Calculated properties

We ran ωB97M-V/SMD//B3LYP-D4 with no outer waters on the water-solvated [CrOF4(H2O)] complex (distorted octahedral coordination, spin singlet) and found that its Cr partial atomic charge (IAO) is 1.70 e, its mean q_IAO per F ligand is -0.42 e, its q_IAO(O_oxo) is -0.10 e, its OH2 ligand group charge from intrinsic atomic orbital analysis is 0.10 e and its most positive H atomic charge (IAO) is 0.428 e. When the water-solvated [CrO2Cl2(H2O)2] complex (distorted octahedral coordination, spin singlet) is calculated with ωB97M-V/SMD//B3LYP-D4 with no outer waters, the Cr partial atomic charge (IAO) is 1.25 e, the mean q_IAO per Cl ligand is -0.43 e, the average net charge per oxo ligand from IAO population analysis is -0.30 e, the mean q_IAO per H₂O ligand is 0.11 e and the most positive H atomic charge (IAO) is 0.426 e. When the aqueous [CrO2Cl2(OH)]⁻ ion (triangular bipyramid, multiplicity 1) is calculated with ωB97M-V/SMD//B3LYP-D4 with no outer waters, the Cr partial atomic charge (IAO) is 1.32 e, the mean q_IAO per Cl ligand is -0.52 e, the average net charge per oxo ligand from IAO population analysis is -0.41 e, the hydroxide ligand IAO charge is -0.46 e and the most positive H atomic charge (IAO) is 0.390 e.